crystal & space group & system & functional & remark & result & lab value \\
\hline
SrAl$_{2}$Ga$_{2}$ & P-3m1 & - & DFT-PBE & doubtful: the k-mesh, or the interpolation on it, may be too coarse & crystal density 3.760 g/cc; mean NN distance 2.765 Å; lattice parameter along the a axis 4.215 Å; c 8.065 Å; average nearest-neighbor distance at the 4-coordinate Ga site 2.673 Å & - \\
ordered SnS$_{0.5}$Se$_{0.5}$ & R-3m & - & DFT-PBEsol & - & crystal density 5.823 g/cc; mean NN distance 2.898 Å; lattice parameter along the a axis 4.131 Å; c 20.17 Å; shortest interatomic distance involving Sn 2.877 Å & - \\
LiNbS$_{2}$ & P-3m1 & - & DFT-PBEsol & - & crystal density 4.330 g/cc; mean NN distance 2.464 Å; lattice parameter along the a axis 3.290 Å; c 26.83 Å & - \\
HfZr$_{2}$TaS$_{8}$ & P2/m & - & PBE+D3(BJ) & - & crystal density 5.328 g/cc; mean NN distance 2.517 Å; lattice parameter along the a axis 6.138 Å; b 3.534 Å; c 11.47 Å; β (conventional cell) 90.10 ° & - \\
β-nickel monoaluminide & - & biaxially strained by -0.8% in the (110) plane & DFT-PBEsol & - & crystal density 6.128 g/cc; mean NN distance 2.459 Å; minimum first-shell coordination distance d$_{min}$ of Al 2.459 Å; distance from aluminum to the furthest atom in its first coordination sphere 2.482 Å; strain along the (110) plane normal 0.554 % & unstrained NiAl (Pm-3m): density = 5.86 g/cm³ \\
Ce$_{3}$ZrO$_{8}$ & C2/m & - & DFT-PBEsol & - & crystal density 7.066 g/cc; mean NN distance 2.253 Å; lattice parameter along the a axis 12.42 Å; b 3.772 Å; c 6.512 Å; β (conventional cell) 99.90 ° & - \\
MgCdZn$_{2}$S$_{4}$ & Cm & - & DFT-PBEsol & - & crystal density 3.838 g/cc; mean NN distance 2.364 Å; lattice parameter along the a axis 14.44 Å; b 3.915 Å; c 6.824 Å; β (conventional cell) 117.4 ° & - \\
V$_{2}$HfCN$_{2}$ & P3m1 & - & DFT-PBE & - & crystal density 8.935 g/cc; mean NN distance 2.116 Å; lattice parameter along the a axis 3.063 Å; c 7.328 Å; average nearest-neighbor distance at the 6-coordinate V site 2.112 Å & - \\
Sr$_{2}$TiFeO$_{6}$ & Fm-3m & +1.5% uniaxial strain parallel to [110] & DFT (r2SCAN) & - & crystal density 5.441 g/cc; mean NN distance 2.062 Å; minimum first-shell coordination distance d$_{min}$ of O 1.870 Å; distance from oxygen to the furthest atom in its first coordination sphere 1.962 Å; strain averaged over the two transverse directions -0.360 % & - \\
ordered Mg$_{0.25}$Zn$_{0.75}$Te & I-42m & - & DFT-PBEsol & - & crystal density 5.203 g/cc; mean NN distance 2.646 Å; lattice parameter along the a axis 6.159 Å; c 12.30 Å; average nearest-neighbor distance at the 4-coordinate Te site 2.667 Å & - \\
TiC$_{2}$O$_{6}$ & C222 & - & DFT-PBE & - & crystal density 2.665 g/cc; mean NN distance 1.429 Å; lattice parameter along the a axis 4.290 Å; b 9.037 Å; c 5.398 Å; average nearest-neighbor distance at the 4-coordinate C site 1.398 Å & - \\
AlAg & R-3m & - & DFT-PBE & - & crystal density 6.596 g/cc; mean NN distance 2.810 Å; lattice parameter along the a axis 2.966 Å; c 13.37 Å; average nearest-neighbor distance at the 12-coordinate Ag site 2.888 Å & - \\